Relaxed structures from a DFT study of these cases:
- interstitial P in TiSi2 (Cmcm)
- a neutral Si vacancy in TiSi2 (Cmcm); the lowest of the inequivalent Si sites
- P trapped at a vacancy of Si in TiSi2 (Cmcm); the lowest of the inequivalent Si sites
- a neutral Ti vacancy in TiSi2 (Cmcm)
- P trapped at a vacancy of Ti in TiSi2 (Cmcm)
- P migration by the interstitial mechanism in TiSi2 (Cmcm); at rest P takes a site of Si and pushes that atom out

They can include metastable forms, forms that only their symmetry keeps from distorting, and reference structures, such as a clean host or a free molecule. Many lattices were held, and may come from another functional. Learned potentials proposed many of the starting structures, and made any amorphous part.

A supercell (1 P, 80 Si and 40 Ti atoms), relaxed in r2SCAN:
121
Lattice="-8.8213 6.7651 -7.1319 -8.8213 6.7651 7.1319 8.8213 6.7651 -7.1319" pbc="T T T"
Si -1.77 12.76 -11.588
Si -5.296 10.149 -9.811
Si -1.81 10.128 -9.755
Ti -3.52 12.126 -9.803
Ti 0.036 12.091 -9.845
Si -5.276 14.307 -9.804
Si -1.762 14.318 -9.794
Si 1.768 10.043 -9.527
Si -5.283 12.67 -8.051
Si -5.241 16.924 -8.069
Ti 1.768 8.12 -7.983
Ti -5.285 8.183 -8.036
Ti -1.777 8.161 -8.015
Ti 5.308 8.161 -8.021
Si -0.044 10.138 -7.977
Si 3.578 10.139 -7.975
Si -7.061 10.167 -8.036
Si -3.545 10.154 -8.004
Si -1.744 12.73 -8.031
Ti -7.03 14.889 -8.034
Ti -3.538 14.929 -7.999
Si -7.061 16.849 -6.535
Si -7.061 7.729 -6.315
Si 3.546 7.548 -6.227
Si -3.535 7.556 -6.244
Si -0.011 7.551 -6.227
Si 7.063 7.555 -6.245
Si -1.777 10.143 -6.22
Si 1.767 10.141 -6.222
Si -8.821 10.171 -6.244
Si -5.299 10.173 -6.245
Ti -3.535 12.142 -6.245
Ti 0.004 12.127 -6.241
Ti -7.047 12.152 -6.247
P -5.284 14.194 -6.249
Si -8.834 14.326 -6.248
Si -1.743 14.307 -6.247
Ti -8.787 18.861 -6.204
Si -3.52 5.994 -4.456
Si -0.005 5.971 -4.455
Si 3.536 5.967 -4.455
Si -7.06 6.41 -4.455
Ti -8.839 8.222 -4.455
Ti -5.278 8.225 -4.458
Ti -1.777 8.166 -4.456
Si -0.001 10.146 -4.456
Si 3.534 10.146 -4.455
Si -10.578 10.175 -4.456
Si -7.061 10.198 -4.459
Si -3.533 10.169 -4.46
Si -1.75 12.734 -4.463
Si -8.82 12.757 -4.463
Ti -10.626 14.886 -4.457
Ti -3.513 14.885 -4.494
Ti -7.029 15.006 -4.495
Si -9.118 16.82 -4.463
Si -4.986 16.846 -4.458
Si -7.057 17.725 -4.457
Ti 1.768 8.159 -4.45
Ti 5.309 8.166 -4.45
Si -5.292 12.686 -4.44
Si 0.003 3.384 -2.68
Ti -5.327 5.328 -2.714
Ti -1.764 5.365 -2.672
Ti 1.761 5.373 -2.675
Si -3.537 7.554 -2.671
Si -0.006 7.55 -2.678
Si -12.328 10.15 -2.692
Si 1.766 10.144 -2.688
Si -8.816 10.178 -2.671
Si -5.299 10.178 -2.672
Si -1.786 10.151 -2.697
Ti -14.117 12.131 -2.673
Ti -10.585 12.146 -2.672
Ti -3.523 12.143 -2.676
Ti 0.003 12.13 -2.677
Ti -7.061 12.151 -2.673
Si -12.362 14.305 -2.67
Si -8.818 14.32 -2.676
Si -5.286 14.314 -2.683
Si -1.76 14.304 -2.679
Si -3.477 3.365 -2.622
Si -7.058 7.733 -2.6
Ti -0.011 1.414 -0.907
Si -1.742 3.395 -0.873
Si -7.057 6.014 -0.908
Si -3.546 5.966 -0.903
Si -0.007 5.979 -0.893
Ti -8.831 8.184 -0.88
Ti -5.285 8.182 -0.88
Ti -1.78 8.166 -0.903
Si -0.052 10.143 -0.943
Si -10.563 10.164 -0.91
Si -7.057 10.176 -0.881
Si -3.551 10.163 -0.912
Si -12.365 12.735 -0.882
Si -8.828 12.746 -0.887
Si -5.283 12.743 -0.889
Si -1.747 12.735 -0.883
Si -15.881 12.782 -0.88
Si -1.816 10.134 0.837
Si -12.302 10.157 0.836
Si -3.508 3.383 0.912
Ti -5.296 5.363 0.891
Ti -1.763 5.378 0.888
Si -3.542 7.537 0.885
Si -7.057 7.555 0.899
Si -8.817 10.153 0.895
Si -5.296 10.152 0.895
Ti -14.149 12.118 0.928
Ti -10.586 12.133 0.89
Ti -7.056 12.144 0.896
Ti -3.526 12.132 0.89
Si -7.057 5.972 2.674
Si -3.541 5.968 2.674
Ti -8.82 8.167 2.673
Ti -5.295 8.166 2.674
Si -10.566 10.152 2.672
Si -7.057 10.158 2.673
Si -3.549 10.15 2.674
Si -7.058 7.558 4.447

A supercell (1 P, 80 Si and 40 Ti atoms), relaxed in r2SCAN:
121
Lattice="-8.8213 6.7651 -7.1319 -8.8213 6.7651 7.1319 8.8213 6.7651 -7.1319" pbc="T T T"
Si -1.766 12.759 -11.595
Si -1.812 10.132 -9.754
Si -5.299 10.15 -9.809
Ti -3.527 12.131 -9.806
Ti 0.035 12.093 -9.849
Si -5.283 14.313 -9.815
Si -1.754 14.317 -9.802
Si 1.765 10.051 -9.519
Ti -7.084 14.901 -8.076
Si -5.254 16.905 -8.076
Ti 1.764 8.124 -7.975
Ti -5.288 8.184 -8.036
Ti -1.783 8.164 -8.012
Ti 5.311 8.165 -8.013
Si -0.05 10.141 -7.972
Si 3.577 10.143 -7.972
Si -7.059 10.177 -8.036
Si -3.55 10.163 -8.003
Si -5.281 12.735 -8.03
Si -1.745 12.73 -8.034
Ti -3.516 14.927 -8.034
Si -7.056 16.807 -6.52
Si -7.059 7.764 -6.306
Si -5.294 14.319 -6.253
Si -0.018 7.548 -6.226
Si -3.542 7.554 -6.243
Si 3.546 7.55 -6.226
Si 7.066 7.571 -6.236
Si 1.762 10.147 -6.219
Si -8.817 10.182 -6.243
Si -5.3 10.181 -6.244
Si -1.786 10.154 -6.217
Ti -3.528 12.148 -6.243
Ti 0.003 12.13 -6.236
Ti -7.058 12.155 -6.247
Si -8.827 14.289 -6.235
Si -1.751 14.3 -6.246
Ti -8.797 18.834 -6.232
Si -0.008 5.949 -4.468
Si -3.526 5.994 -4.456
Si 3.535 5.968 -4.457
Si -7.065 6.408 -4.469
Ti -8.836 8.23 -4.452
Ti -5.28 8.224 -4.453
Ti -1.782 8.169 -4.455
Ti 1.763 8.161 -4.456
Ti 5.311 8.169 -4.454
Si 3.537 10.149 -4.462
Si -10.578 10.179 -4.454
Si -7.057 10.208 -4.454
Si -3.541 10.179 -4.46
Si -1.745 12.732 -4.45
Si -5.294 12.758 -4.457
Ti -10.627 14.886 -4.458
Ti -3.488 14.886 -4.46
Ti -7.061 15.006 -4.462
Si -9.122 16.82 -4.467
Si -5 16.82 -4.463
Si -7.062 17.724 -4.456
Si -0.006 10.148 -4.447
Si -8.822 12.743 -4.447
Si 0.003 3.387 -2.679
Ti -5.328 5.331 -2.711
Ti -1.769 5.365 -2.674
Ti 1.765 5.377 -2.68
Si -0.016 7.513 -2.704
Si -3.53 7.556 -2.664
Si 1.778 10.142 -2.71
Si -12.331 10.152 -2.694
Si -8.815 10.18 -2.669
Si -5.298 10.179 -2.67
Si -1.797 10.155 -2.706
Ti -14.124 12.13 -2.672
Ti -10.591 12.147 -2.668
Ti -3.527 12.146 -2.671
Ti -7.055 12.156 -2.666
Si -12.365 14.306 -2.669
Si -8.828 14.321 -2.666
Si -5.288 14.321 -2.668
Si -1.749 14.317 -2.677
Si -3.482 3.367 -2.623
Si -7.055 7.721 -2.6
Ti 0.004 12.102 -2.639
Ti -0.009 1.423 -0.904
Si -1.742 3.4 -0.873
Si -7.06 6.011 -0.905
Si -3.551 5.96 -0.903
Si -0.01 5.967 -0.898
Ti -8.829 8.18 -0.88
Ti -5.28 8.181 -0.88
Ti -1.746 8.193 -0.903
P -0.03 10.137 -0.932
Si -10.566 10.16 -0.911
Si -7.054 10.173 -0.88
Si -3.542 10.164 -0.912
Si -12.373 12.733 -0.88
Si -8.831 12.745 -0.884
Si -5.284 12.745 -0.885
Si -15.866 12.819 -0.868
Si -1.766 12.77 -0.879
Si -12.304 10.13 0.836
Si -3.506 3.388 0.912
Ti -5.297 5.367 0.892
Ti -1.767 5.382 0.888
Si -3.534 7.54 0.88
Si -7.057 7.552 0.9
Si -1.833 10.135 0.853
Si -8.819 10.151 0.894
Si -5.295 10.15 0.895
Ti -14.155 12.089 0.929
Ti -10.594 12.131 0.888
Ti -7.055 12.142 0.893
Ti -3.527 12.132 0.891
Si -7.066 5.97 2.682
Si -3.544 5.971 2.674
Ti -8.819 8.17 2.67
Ti -5.297 8.165 2.672
Si -10.568 10.151 2.671
Si -7.057 10.157 2.671
Si -3.552 10.151 2.677
Si -7.061 7.566 4.443

A supercell (1 P, 80 Si and 40 Ti atoms), relaxed in r2SCAN:
121
Lattice="-8.8213 6.7651 -7.1319 -8.8213 6.7651 7.1319 8.8213 6.7651 -7.1319" pbc="T T T"
Si -1.759 12.739 -11.585
Si -5.242 10.154 -9.856
Si -1.739 10.132 -9.829
Si 1.765 10.1 -9.803
Ti -3.508 12.13 -9.816
Ti 0.026 12.111 -9.837
Si -5.283 14.317 -9.812
Si -1.744 14.33 -9.822
Si -7.057 10.251 -8.316
Si -3.476 10.166 -8.078
Ti -5.327 8.209 -7.982
Ti -1.768 8.166 -8.022
Ti 1.765 8.153 -8.021
Ti 5.298 8.166 -8.022
Si 0.007 10.147 -8.027
Si 3.522 10.148 -8.027
Si -5.285 12.737 -8.031
Si -1.739 12.758 -8.039
Ti -7.057 14.906 -8.027
Ti -3.525 14.913 -8.027
Si -5.3 16.881 -8.019
Si -7.057 7.153 -6.283
Si -3.525 7.543 -6.233
Si 7.054 7.543 -6.232
Si -0.007 7.566 -6.24
Si 3.536 7.566 -6.24
Si -7.057 9.366 -6.24
Si -1.738 10.148 -6.243
Si 1.764 10.14 -6.243
Si -9.129 10.241 -6.238
Si -4.985 10.241 -6.238
Ti -7.057 12.056 -6.238
Ti 0.007 12.132 -6.248
Ti -3.481 12.177 -6.243
Si -8.823 14.3 -6.241
Si -5.291 14.3 -6.241
Si -1.749 14.323 -6.241
Si -7.057 16.833 -6.229
Ti -8.81 18.828 -6.199
Si -3.533 5.974 -4.453
Si -0.017 5.984 -4.47
Si 3.546 5.984 -4.47
Ti -8.775 8.209 -4.492
Ti -5.339 8.209 -4.493
Ti -1.765 8.169 -4.456
Ti 1.765 8.155 -4.462
Ti 5.294 8.169 -4.456
Si 0.007 10.148 -4.461
Si 3.522 10.148 -4.461
Si -1.745 12.755 -4.451
Ti -10.588 14.911 -4.454
Ti -7.057 14.879 -4.45
Ti -3.526 14.911 -4.454
Si -8.812 16.851 -4.453
Si -5.301 16.851 -4.453
P -7.057 5.986 -4.381
Si -10.645 10.172 -4.402
Si -3.468 10.172 -4.402
Si -8.833 12.737 -4.448
Si -5.281 12.737 -4.449
Si -7.057 10.253 -4.165
Si -3.553 3.367 -2.697
Si -0.05 3.389 -2.724
Ti -5.318 5.346 -2.706
Ti -1.785 5.365 -2.684
Ti 1.765 5.411 -2.723
Si -7.057 7.611 -2.652
Si -3.548 7.565 -2.691
Si -0.009 7.552 -2.68
Si 1.764 10.118 -2.683
Ti -14.109 12.113 -2.68
Ti -10.609 12.135 -2.659
Ti -3.504 12.135 -2.659
Ti -0.004 12.113 -2.68
Si -12.371 14.327 -2.66
Si -8.833 14.315 -2.665
Si -5.28 14.315 -2.665
Si -1.742 14.327 -2.66
Si -12.377 10.134 -2.65
Si -1.737 10.134 -2.65
Si -8.875 10.164 -2.623
Si -5.238 10.164 -2.623
Ti -7.057 12.174 -2.625
Si -15.878 12.519 -0.952
Si -1.817 3.401 -0.946
Si -7.056 5.979 -0.9
Si -3.553 5.992 -0.907
Si -0.007 5.972 -0.899
Ti -1.767 8.148 -0.895
Ti -8.824 8.172 -0.889
Ti -5.289 8.172 -0.889
Si -10.611 10.146 -0.867
Si -3.502 10.146 -0.867
Si 0.008 10.115 -0.887
Si -7.057 10.154 -0.869
Si -12.371 12.745 -0.883
Si -8.84 12.746 -0.876
Si -5.273 12.746 -0.876
Si -1.742 12.746 -0.883
Ti 0.035 1.444 -0.849
Si -3.554 3.383 0.889
Ti -5.299 5.367 0.884
Ti -1.811 5.412 0.889
Si -7.057 7.556 0.89
Si -3.543 7.558 0.891
Si -12.361 10.116 0.894
Si -8.827 10.148 0.894
Si -5.287 10.149 0.894
Si -1.752 10.116 0.894
Ti -14.124 12.063 0.933
Ti -10.606 12.127 0.893
Ti -7.057 12.136 0.893
Ti -3.507 12.127 0.893
Si -7.057 5.975 2.666
Si -3.547 5.99 2.681
Ti -8.816 8.162 2.676
Ti -5.298 8.162 2.676
Si -10.608 10.141 2.654
Si -7.057 10.148 2.657
Si -3.506 10.141 2.654
Si -7.057 7.501 4.485

A supercell (1 P, 80 Si and 40 Ti atoms), relaxed in r2SCAN:
121
Lattice="-8.8213 6.7651 -7.1319 -8.8213 6.7651 7.1319 8.8213 6.7651 -7.1319" pbc="T T T"
Si -1.846 12.804 -11.546
Si -5.241 14.298 -9.855
Si -5.293 10.144 -9.807
Si -1.774 10.158 -9.802
Si 1.763 10.198 -9.817
Ti -3.543 12.133 -9.795
Ti -0.015 12.17 -9.814
Si -1.774 14.358 -9.79
Ti -7.058 14.855 -8.263
Si -5.243 16.908 -8.075
Ti -5.285 8.179 -8.026
Ti -1.76 8.195 -8.01
Ti 1.763 8.184 -8.027
Ti 5.288 8.194 -8.009
Si -7.058 10.163 -8.03
Si -3.531 10.166 -8.015
Si 0.002 10.18 -8.024
Si 3.524 10.18 -8.024
Si -5.303 12.741 -8.038
Si -1.766 12.748 -8.027
Ti -3.521 14.912 -8.025
Si -3.485 7.61 -6.24
Si 0.004 7.556 -6.24
Si 3.522 7.556 -6.24
Si 7.014 7.608 -6.24
Si -7.058 7.687 -6.24
Si -8.824 10.156 -6.24
Si -5.292 10.156 -6.24
Si -1.755 10.18 -6.24
Si 1.763 10.168 -6.24
Ti -7.058 12.126 -6.239
Ti -3.533 12.14 -6.24
Ti 0.002 12.16 -6.24
Si -8.783 14.286 -6.24
Si -5.339 14.294 -6.24
Si -1.766 14.318 -6.24
Si -7.065 15.999 -6.24
P -7.055 18.081 -6.238
Ti -9.091 19.005 -6.24
Si -0.002 5.96 -4.474
Si 3.529 5.96 -4.474
Si -7.058 6.066 -4.487
Ti -8.831 8.178 -4.453
Ti -5.285 8.179 -4.454
Ti -1.76 8.194 -4.469
Ti 1.763 8.184 -4.453
Ti 5.287 8.194 -4.471
Si -10.584 10.165 -4.465
Si -3.531 10.166 -4.464
Si 0.002 10.18 -4.456
Si 3.524 10.18 -4.456
Si -1.766 12.748 -4.453
Ti -10.598 14.91 -4.453
Ti -3.52 14.912 -4.454
Si -3.448 6.04 -4.414
Si -7.058 10.163 -4.449
Si -8.813 12.738 -4.441
Si -5.303 12.741 -4.442
Si -8.872 16.905 -4.407
Si -5.243 16.908 -4.405
Ti -7.058 14.855 -4.217
Si -3.521 3.393 -2.669
Si -0.002 3.379 -2.675
Ti -5.28 5.406 -2.682
Ti -1.752 5.368 -2.663
Ti 1.764 5.361 -2.698
Si -0.054 7.532 -2.723
Si -7.058 7.605 -2.659
Si -3.522 7.594 -2.658
Si -8.823 10.144 -2.672
Si -5.293 10.144 -2.672
Si -12.342 10.158 -2.679
Si -1.774 10.158 -2.678
Si 1.763 10.198 -2.663
Ti -10.573 12.133 -2.685
Ti -3.543 12.133 -2.684
Ti -14.101 12.171 -2.666
Ti -0.015 12.171 -2.666
Si -12.343 14.359 -2.69
Si -1.773 14.358 -2.69
Ti -7.058 12.126 -2.65
Si -8.876 14.297 -2.625
Si -5.241 14.298 -2.625
Ti -0.009 1.413 -0.895
Si -1.763 3.4 -0.883
Si -7.059 5.997 -0.903
Si -3.529 5.983 -0.895
Si 0.008 5.973 -0.907
Ti -1.777 8.145 -0.895
Ti -8.821 8.169 -0.885
Ti -5.296 8.169 -0.884
Si -10.585 10.149 -0.892
Si -3.532 10.148 -0.892
Si -0.051 10.14 -0.941
Si -7.058 10.154 -0.887
Si -8.824 12.725 -0.874
Si -5.292 12.725 -0.873
Si -15.879 12.83 -0.86
Si -12.269 12.805 -0.934
Si -1.845 12.804 -0.933
Si -3.539 3.415 0.892
Ti -5.298 5.395 0.892
Ti -1.762 5.374 0.892
Si -7.059 7.563 0.892
Si -3.53 7.552 0.892
Si -12.368 10.116 0.892
Si -8.824 10.14 0.892
Si -5.292 10.14 0.892
Si -1.749 10.114 0.892
Ti -10.588 12.127 0.892
Ti -7.058 12.134 0.892
Ti -3.527 12.127 0.892
Ti -13.843 12.246 0.891
Si -7.058 5.997 2.687
Si -3.529 5.983 2.679
Ti -8.821 8.169 2.668
Ti -5.296 8.169 2.668
Si -10.585 10.149 2.676
Si -3.531 10.148 2.676
Si -7.058 10.154 2.671
Si -7.058 7.605 4.444

A supercell (1 P, 79 Si and 40 Ti atoms), relaxed in r2SCAN:
120
Lattice="-8.8213 6.7651 -7.1319 -8.8213 6.7651 7.1319 8.8213 6.7651 -7.1319" pbc="T T T"
Si -1.772 12.739 -11.59
Si -5.292 10.146 -9.807
Si -1.762 10.146 -9.809
Si 1.764 10.127 -9.813
Ti -3.526 12.133 -9.807
Ti 0.029 12.134 -9.845
Si -5.292 14.321 -9.806
Si -1.764 14.32 -9.812
Ti -5.288 8.167 -8.021
Ti -1.765 8.164 -8.023
Ti 1.765 8.164 -8.026
Ti 5.294 8.164 -8.023
Si -7.057 10.154 -8.024
Si -3.525 10.154 -8.025
Si 0.002 10.156 -8.03
Si 3.527 10.155 -8.03
Si -5.291 12.743 -8.025
Si -1.754 12.745 -8.033
Ti -7.057 14.929 -8.022
Ti -3.527 14.929 -8.024
Si -5.294 16.92 -8.018
Si -7.057 7.628 -6.261
Si -3.528 7.555 -6.236
Si 0 7.556 -6.241
Si 3.529 7.556 -6.241
Si 7.057 7.555 -6.236
Si -1.76 10.148 -6.244
Si 1.765 10.148 -6.243
Si -8.826 10.154 -6.241
Si -5.287 10.154 -6.241
Ti -7.057 12.132 -6.241
Ti -3.524 12.136 -6.243
Ti 0.004 12.136 -6.248
Si -8.824 14.317 -6.242
Si -5.29 14.317 -6.242
Si -1.763 14.317 -6.242
Si -7.057 16.892 -6.235
Ti -8.793 18.899 -6.203
Si -3.52 5.974 -4.458
Si 0 5.98 -4.458
Si 3.529 5.98 -4.458
P -7.057 6.103 -4.458
Ti -8.813 8.166 -4.458
Ti -5.301 8.166 -4.458
Ti -1.765 8.166 -4.458
Ti 1.765 8.166 -4.458
Ti 5.294 8.166 -4.458
Si -10.594 10.161 -4.458
Si -7.057 10.158 -4.458
Si -3.52 10.16 -4.458
Si 0.003 10.156 -4.458
Si 3.527 10.156 -4.458
Si -8.825 12.741 -4.458
Si -5.288 12.741 -4.458
Si -1.759 12.742 -4.458
Ti -10.586 14.927 -4.458
Ti -7.057 14.906 -4.458
Ti -3.527 14.927 -4.458
Si -8.819 16.892 -4.458
Si -5.295 16.892 -4.458
Si -3.53 3.381 -2.678
Si 0 3.381 -2.675
Ti -5.321 5.369 -2.713
Ti -1.766 5.368 -2.674
Ti 1.765 5.369 -2.675
Si -7.057 7.628 -2.656
Si -3.528 7.555 -2.68
Si 0 7.556 -2.674
Si -12.353 10.148 -2.672
Si -1.76 10.148 -2.672
Si 1.765 10.148 -2.672
Si -8.826 10.154 -2.675
Si -5.287 10.153 -2.675
Ti -14.117 12.136 -2.668
Ti -10.59 12.136 -2.672
Ti -7.057 12.132 -2.674
Ti -3.524 12.136 -2.672
Ti 0.003 12.136 -2.667
Si -12.351 14.317 -2.674
Si -8.824 14.317 -2.674
Si -5.29 14.317 -2.674
Si -1.763 14.317 -2.674
Ti -0.004 1.402 -0.889
Si -1.767 3.389 -0.893
Si -7.057 5.985 -0.908
Si -3.538 5.98 -0.901
Si -0.001 5.978 -0.893
Ti -8.825 8.167 -0.895
Ti -5.288 8.167 -0.895
Ti -1.765 8.164 -0.893
Si -10.588 10.154 -0.891
Si -7.057 10.154 -0.892
Si -3.526 10.154 -0.891
Si 0.002 10.155 -0.886
Si -12.359 12.745 -0.883
Si -8.822 12.743 -0.891
Si -5.291 12.743 -0.891
Si -1.755 12.745 -0.883
Si -15.878 12.751 -0.877
Si -3.532 3.383 0.888
Ti -5.296 5.371 0.884
Ti -1.769 5.371 0.889
Si -7.057 7.554 0.888
Si -3.529 7.552 0.89
Si -12.352 10.146 0.894
Si -8.821 10.146 0.892
Si -5.292 10.146 0.892
Si -1.762 10.146 0.894
Ti -14.142 12.134 0.929
Ti -10.587 12.133 0.891
Ti -7.057 12.134 0.891
Ti -3.526 12.133 0.891
Si -7.057 5.979 2.674
Si -3.533 5.977 2.674
Ti -8.821 8.163 2.674
Ti -5.293 8.162 2.674
Si -10.585 10.151 2.674
Si -7.057 10.152 2.674
Si -3.528 10.151 2.674
Si -7.057 7.554 4.46

A supercell (1 P, 79 Si and 40 Ti atoms), relaxed in r2SCAN:
120
Lattice="-8.8213 6.7651 -7.1319 -8.8213 6.7651 7.1319 8.8213 6.7651 -7.1319" pbc="T T T"
Si -1.764 12.745 -11.589
Si -5.295 10.145 -9.806
Si -1.762 10.146 -9.806
Si 1.773 10.143 -9.806
Ti -3.529 12.133 -9.806
Ti 0.005 12.133 -9.806
Si -5.291 14.32 -9.806
Si -1.766 14.32 -9.806
Ti 5.292 8.187 -8.056
Ti -5.296 8.161 -8.026
Ti -1.761 8.161 -8.026
Ti 1.767 8.162 -8.024
Si -3.528 10.15 -8.026
Si 3.516 10.149 -8.009
Si -7.06 10.151 -8.025
Si 0.003 10.151 -8.025
Si -5.293 12.745 -8.023
Si -1.764 12.745 -8.024
Ti -7.057 14.925 -8.022
Ti -3.528 14.927 -8.021
Si -5.292 16.914 -8.022
Si -3.529 7.568 -6.251
Si -7.057 7.55 -6.24
Si 0 7.55 -6.24
Si 3.535 7.553 -6.247
Si 7.05 7.553 -6.247
Si -8.818 10.142 -6.236
Si -5.294 10.143 -6.244
Si -1.763 10.143 -6.244
Si 1.761 10.142 -6.236
Ti -7.057 12.132 -6.243
Ti -3.528 12.127 -6.244
Ti 0 12.132 -6.243
Si -8.821 14.315 -6.241
Si -5.286 14.319 -6.233
Si -1.771 14.318 -6.234
Si -7.06 16.907 -6.244
Ti -8.821 18.897 -6.237
Si -7.049 5.976 -4.452
Si -3.528 6.012 -4.471
Si -0.008 5.976 -4.452
Si 3.528 5.98 -4.457
Ti -8.821 8.16 -4.458
Ti -5.293 8.161 -4.457
Ti -1.764 8.161 -4.457
Ti 1.764 8.16 -4.458
Ti 5.293 8.162 -4.46
Si -10.587 10.149 -4.458
Si -7.056 10.15 -4.456
Si -3.529 10.149 -4.459
Si -0.001 10.15 -4.456
Si 3.529 10.149 -4.458
Si -8.821 12.74 -4.457
Si -5.291 12.727 -4.465
Si -1.766 12.727 -4.465
Ti -10.582 14.926 -4.455
Ti -7.055 14.927 -4.457
Si -8.819 16.916 -4.456
Si -5.305 16.913 -4.471
Ti -3.528 14.953 -4.423
P -3.528 3.385 -2.673
Si -0.009 3.379 -2.674
Ti -5.261 5.342 -2.675
Ti -1.796 5.343 -2.674
Ti 1.759 5.368 -2.674
Si -7.06 7.56 -2.675
Si -3.529 7.565 -2.674
Si 0.003 7.56 -2.674
Si -12.35 10.143 -2.674
Si -8.822 10.141 -2.674
Si -5.291 10.142 -2.674
Si -1.766 10.142 -2.674
Si 1.766 10.141 -2.674
Ti -14.114 12.131 -2.674
Ti -10.585 12.131 -2.674
Ti -7.055 12.13 -2.674
Ti -3.528 12.127 -2.674
Ti -0.002 12.13 -2.674
Si -12.35 14.316 -2.674
Si -8.819 14.317 -2.674
Si -5.312 14.279 -2.674
Si -1.745 14.279 -2.674
Ti -0.002 1.397 -0.891
Si -1.752 3.384 -0.877
Si -7.049 5.976 -0.897
Si -3.529 6.012 -0.878
Si -0.008 5.976 -0.897
Ti -8.821 8.16 -0.891
Ti -5.293 8.161 -0.892
Ti -1.764 8.161 -0.892
Si -10.586 10.149 -0.89
Si -7.056 10.15 -0.892
Si -3.529 10.149 -0.89
Si -0.001 10.149 -0.892
Si -15.879 12.741 -0.891
Si -12.35 12.741 -0.891
Si -8.82 12.741 -0.891
Si -5.291 12.727 -0.883
Si -1.766 12.727 -0.883
Si -3.528 3.378 0.883
Ti -5.291 5.366 0.889
Ti -1.766 5.366 0.889
Si -7.058 7.55 0.891
Si -3.529 7.567 0.902
Si -12.35 10.143 0.9
Si -8.818 10.142 0.888
Si -5.294 10.143 0.895
Si -1.763 10.143 0.895
Ti -14.113 12.131 0.895
Ti -10.587 12.131 0.894
Ti -7.057 12.132 0.895
Ti -3.529 12.127 0.896
Si -7.058 5.975 2.675
Si -3.528 5.975 2.675
Ti -8.824 8.162 2.675
Ti -5.296 8.161 2.677
Si -10.573 10.149 2.661
Si -3.529 10.15 2.677
Si -7.06 10.151 2.676
Si -7.059 7.552 4.458

A supercell (1 P, 80 Si and 39 Ti atoms), relaxed in r2SCAN:
120
Lattice="-8.8213 6.7651 -7.1319 -8.8213 6.7651 7.1319 8.8213 6.7651 -7.1319" pbc="T T T"
Si -1.755 12.747 -11.59
Si -5.293 10.145 -9.806
Si -1.757 10.144 -9.806
Si 1.671 10.052 -9.806
Ti -3.521 12.132 -9.806
Ti -0.001 12.137 -9.806
Si -5.292 14.315 -9.806
Si -1.757 14.32 -9.806
Ti 1.753 8.143 -8.009
Ti 5.305 8.143 -8.009
Ti -5.293 8.162 -8.018
Ti -1.766 8.164 -8.024
Si -7.056 10.155 -8.023
Si -3.529 10.155 -8.023
Si -0.009 10.164 -8.002
Si -5.293 12.733 -8.029
Si -1.755 12.747 -8.022
Ti -7.062 14.924 -8.03
Ti -3.523 14.924 -8.03
Si -5.292 16.906 -8.024
Si 3.529 10.071 -7.919
Si -7.077 16.915 -6.26
Si -7.067 7.534 -6.234
Si -3.518 7.534 -6.235
Si 3.529 7.542 -6.233
Si -0.007 7.556 -6.239
Si 7.065 7.556 -6.239
Si -8.814 10.146 -6.236
Si -5.293 10.147 -6.238
Si -1.77 10.146 -6.236
Si 1.744 10.15 -6.22
Ti -7.057 12.14 -6.244
Ti -3.528 12.14 -6.244
Ti 0.003 12.144 -6.24
Si -8.828 14.321 -6.241
Si -5.293 14.309 -6.248
Si -1.757 14.321 -6.241
Ti -8.819 18.909 -6.241
Si -5.293 16.844 -4.555
Si -0.008 5.982 -4.458
Si 3.529 5.967 -4.451
Ti -8.826 8.173 -4.453
Ti -5.293 8.179 -4.477
Ti -1.759 8.174 -4.453
Ti 1.759 8.158 -4.452
Ti 5.299 8.158 -4.452
Si 3.529 10.141 -4.456
Si -10.576 10.152 -4.451
Si -7.057 10.156 -4.454
Si -3.528 10.156 -4.454
Si -0.009 10.152 -4.451
Si -8.825 12.735 -4.461
Si -5.293 12.735 -4.457
Si -1.76 12.735 -4.461
Ti -10.587 14.93 -4.457
Ti -7.068 14.91 -4.471
Ti -3.517 14.91 -4.471
Si -8.831 16.929 -4.479
Si -6.989 5.977 -4.43
Si -3.596 5.978 -4.43
Si -3.433 3.285 -2.674
Si -0.006 3.379 -2.674
P -5.29 4.648 -2.664
Ti -1.762 5.372 -2.675
Ti 1.758 5.366 -2.674
Si -7.04 7.538 -2.675
Si -3.544 7.539 -2.675
Si -0.006 7.555 -2.675
Si -12.349 10.145 -2.674
Si -8.817 10.149 -2.674
Si -5.292 10.146 -2.674
Si -1.767 10.149 -2.674
Si 1.764 10.145 -2.674
Ti -14.114 12.132 -2.674
Ti -10.583 12.139 -2.674
Ti -7.056 12.141 -2.674
Ti -3.529 12.141 -2.674
Ti -0.002 12.139 -2.675
Si -12.352 14.329 -2.674
Si -8.828 14.304 -2.675
Si -5.292 14.316 -2.674
Si -1.757 14.303 -2.675
Ti 0.002 1.399 -0.892
Si -1.754 3.399 -0.87
Si -6.989 5.979 -0.919
Si -3.596 5.98 -0.92
Si -0.008 5.982 -0.89
Ti -8.826 8.173 -0.896
Ti -5.292 8.179 -0.871
Ti -1.759 8.174 -0.896
Si -10.577 10.152 -0.898
Si -7.057 10.156 -0.895
Si -3.528 10.156 -0.894
Si -0.008 10.152 -0.898
Si -8.826 12.735 -0.888
Si -5.292 12.734 -0.891
Si -1.759 12.735 -0.888
Si -15.882 12.751 -0.9
Si -12.345 12.751 -0.9
Si -3.508 3.385 0.912
Ti -5.293 5.362 0.925
Ti -1.766 5.379 0.892
Si -7.067 7.535 0.886
Si -3.518 7.535 0.886
Si -12.329 10.15 0.872
Si -8.814 10.146 0.887
Si -5.293 10.146 0.889
Si -1.77 10.146 0.887
Ti -14.114 12.127 0.858
Ti -10.588 12.144 0.891
Ti -7.057 12.14 0.896
Ti -3.528 12.14 0.896
Si -7.061 5.986 2.683
Si -3.524 5.986 2.683
Ti -8.82 8.165 2.675
Ti -5.292 8.162 2.67
Si -10.575 10.164 2.653
Si -7.056 10.154 2.674
Si -3.529 10.154 2.674
Si -7.054 7.564 4.458
